Computed values

## surface reaction SiH2OC(CH3)(CHC(CH3)(O))_ads → acac_ads + SiH2_ads on Cu(111), acac: acetylacetonate
harmonic transition-state theory on RPBE//rev-vdW-DF2 results
log10 of the forward rate constant in s⁻¹ at 200 °C: 2.6
log10 of the forward rate constant in s⁻¹ at 300 °C: 4.3
log10 of the forward rate constant in s⁻¹ at 400 °C: 5.5
common logarithm of the rate constant of the back reaction in s⁻¹ per site, at 300 °C and unit coverages: 9.4

## amorphous 4:2:3 indium-gallium-zinc oxide, In atom (bonded to 6 O at 2.09 to 2.23 Å), defect-free, melt-quenched sample 5
r2SCAN results
remark: such values missed their lab check, which had only other elements; a learned potential made the glass
¹¹⁵In quadrupolar coupling constant C_Q: -175 MHz
ηQ: 0.12

## gaseous tetrakis(dimethylamino)silane (Si(NMe2)4), Si atom (bonded to 4 N), single molecule in vacuum
RPBE ΔSCF on r2SCAN+rVV10 geometries results
Si 2p3/2 binding energy (referenced to the vacuum level, calibrated to one measured line): 106.00 eV
XPS chemical shift of Si 2p3/2 vs. Si bonded to 4 H in SiH4(g): -1.10 eV

## low-density a-InGaZnO4 model with ρ = 5.24 g·cm⁻³, H atom (neighbours Zn at 1.65 Å (which has 3 O), In at 1.83 Å (4 O); nearest O at 2.75 and 2.96 Å) at an O vacancy holding one H (charge +1; as H on metal; the missing O was bonded to 2 In and 2 Zn; nearest metals Zn at 1.7 Å, In at 2.3 Å, Zn at 2.4 Å, In at 2.8 Å and Zn at 4.3 Å)
HSE06 on r2SCAN geometries results
remark: such values missed their lab check, which had only other elements; a learned potential made the glass; includes a lasting rearrangement of the glass
²H NMR quadrupolar coupling parameter C_Q: 0.075 MHz
ηQ: 0.26

## gas-phase reaction Ru(C2Me2)(CO)4 → Ru(CO)4 + butyne, C2Me2: 2-butyne, butyne: 2-butyne
PBE0-D3(BJ) results
remark: this method missed its lab check
bond dissociation energy at 298 K (as an enthalpy): 112.4 kJ mol⁻¹
reaction entropy at a temperature of 298 K and a pressure of 1 bar: 176 J/(mol K)

## Mg-segregated Mo(001)/TiN(001) coincidence interface, solute occupying the most compressed Mo site, one per 0.79 nm², surface cells matched 8:9, rotated by 45°, TiN strained -0.7% and -0.7%
r2SCAN results
remark: not checked against measurements; an idealized interface, with no sites tried inside the TiN
energy change on moving the solute from a substitutional site in bulk Mo to the segregation site: -0.01 eV

## a-Si3N4 with 4.3 NH2/nm² and 4.3 NH/nm², reaction [C5HF6O2]* + HfCl4 → Cl* + [C5HF6O2]HfCl3 at a full inhibitor layer of hexafluoroacetylacetone (enol) (bound by Hhfac + NH2* → C5HO2F6* + NH3; 1.7 per nm²), less one molecule per cell,, surface cell area 1.16 nm², p = 10 Pa
transition-state theory on optB88-vdW//r2SCAN+rVV10 results
remark: not checked against measurements; from a constrained structure, not a true saddle; its edge-sharing tetrahedra may be unusually reactive; one patch of a glass that a learned potential made; other bonds change too; the slab has a lower form; with estimated vibrations
log10 of the first-order rate constant for reaction of the adsorbed species, in s⁻¹, at 250 °C: -7.7

## bare Ta(110), ordered monolayer of the carboxylic acid C13H26O2 (R-COOH → RCOO* + ½ H2, R = dodecyl), 3.72 molecules per nm², 2 per cell
rev-vdW-DF2 results
remark: not checked against measurements; a carboxylate has bent over, and binds through its carbon too
grafting energy per molecule from the vapour onto the ungrafted surface (favourable when negative): -4.26 eV
SAM formation energy per area vs the unfunctionalized surface and gas-phase precursor (favorable when negative): -15.9 eV/nm²

## gas-phase reaction SnH3I → SnH3 + I
a collision-limit estimate on PBE0-D3(BJ) results
remark: not checked against measurements
upper-limit estimate of log10(k∞ / s⁻¹) at T = 200 °C: -13.6
upper-limit estimate of log10(k∞ / s⁻¹) at T = 300 °C: -8.4
upper-limit estimate of log10(k∞ / s⁻¹) at T = 400 °C: -4.8

## gaseous Rh(NMe2)2⁺, singlet, cation of: bis(dimethylamido)rhodium
ωB97X-D3(BJ) results
remark: a ground state's spin is unsure
E_ZPE: 4.457 eV

## aqueous [VO(NH3)(H2O)4]²⁺, octahedral, doublet
B3LYP-D4/C-PCM with no outer waters results
highest harmonic vibrational frequency: 3826 cm⁻¹

## CH3NCH2 on the Sc/Si-terminated ScSi(010) surface (c < a < b setting)
rev-vdW-DF2 results
remark: this method missed its lab check on binding energies; the program warned about an electronic state
harmonic Gibbs free energy of adsorption at 10 Pa and 200 °C: -0.53 eV
harmonic Gibbs free energy of adsorption at 10 Pa and 300 °C: -0.27 eV
harmonic Gibbs free energy of adsorption at 10 Pa and 400 °C: -0.02 eV

## dimerized Si(100) slab (2×1 reconstruction, one terminal H per dimer atom), gain peak (mostly the C-H stretch of CH bonded to two C and Hf) in the infrared difference spectrum (after less before, reacting groups only, field normal to the surface, 20 cm-1 line width) of the step Si-H* + HfCp(NMe2)3 → Si-Hf(C5H5)(NMe2)2* + HNMe2, cell area 1.2 nm²
r2SCAN+rVV10 results
remark: not checked against measurements; this method's intensities are noisy on Si and Ge, and weak ones by twofold or more; the product may have lower forms
IR intensity gain per cell, expressed as a single line of equal peak height: 1.2 km/mol

## an isolated pair of neutral He and Zn atoms, lowest electronic state found, classical scattering by the repulsive part of the potential, Zn striking He at rest, by laboratory energy
scalar-relativistic r2SCAN results
remark: not checked against measurements
Sn(E = 1733 eV): 235 eV Å²
Sn(E = 5200 eV): 331 eV Å²
Sn(E = 17334 eV): 432 eV Å²
Sn(E = 52003 eV): 470 eV Å²

## CHCC(a) → CH(a) + C2(a) on the molybdenum (321) surface
r2SCAN+rVV10//rev-vdW-DF2 results
remark: not checked against measurements
reaction energy with each species adsorbed separately: -0.28 eV

## Mg-substituted m-phase ZrO2 (P21/c) with a Mg cation fraction of 3.12% and a compensating O-vacancy fraction of 1.56%, coherent with the (001) plane of the polar phase at -1% biaxial strain, in its own most stable orientation, one SQS supercell (Zr31MgO63)
HSE06 on r2SCAN+rVV10 geometries results
remark: not checked against measurements
calculated band-gap energy (counting any defect levels): 5.21 eV